Pb3HfTi2O9 in #99 was studied in GGA-PBEsol, where its conduction-band effective mass equals 0.81 m_0.
Within GGA-PBEsol, Li5SbO5 in #12 (+3% [001] uniaxial strain, lateral dimensions fixed) is found to have a conduction-band effective mass of 0.53 m_0.
orthorhombic V2O5 in #59 was studied in BLYP (remark: doubtful: it relaxed to a cell whose proportions differ from the given one's by over 8%), where its conduction-band effective mass equals 3.29 m_0.
Within LDA, MgZn3SSe3 in #6 (biaxially strained by -2% in the (001) plane) is found to have a conduction-band effective mass of 0.13 m_0.